r²SCAN+rVV10 run on Hf2TiS2Se4 (C2) finished: average volume per atom = 23.4 A^3/atom
SevenNet-0 (machine-learned potential) run on AlZn3 (C2/m), (010) in-plane biaxial strain of -2% finished: average volume per atom = 15.5 A^3/atom
r²SCAN+SOC run on Ga2ScLa (P4/mmm) finished: density of states N(E) averaged over approximately E_F ± 0.2 eV = 0.560 states/eV per atom, ⟨v_F⟩ = 4.102 10⁵ m/s
SevenNet-l3i5 (machine-learned potential) run on TaZrC (R3m) finished: Hill-averaged shear modulus G_H = 59.16 GPa, Hill-averaged Young's modulus = 159.2 GPa, single-crystal elastic constant C11 = 284.7 GPa, single-crystal elastic constant C12 = 127.1 GPa, single-crystal elastic constant C13 = 117.0 GPa, single-crystal elastic constant C33 = 257.9 GPa